Calculated properties

1. amorphous Ga-Zn oxide (Ga:Zn = 1:5), Zn atom (bonded to 4 O; 3.98 Å from the defect) at an O vacancy (charge +2; the missing O was bonded to 1 Ga and 2 Zn; nearest metals Zn at 2.2 Å, Zn at 2.3 Å, Ga at 2.7 Å, Ga at 3.1 Å and Zn at 3.3 Å): LAK on r2SCAN geometries (remark: such values missed their lab check; a learned potential made the glass; includes a lasting rearrangement of the glass) quadrupole coupling C_Q of ⁶⁷Zn 27.3 MHz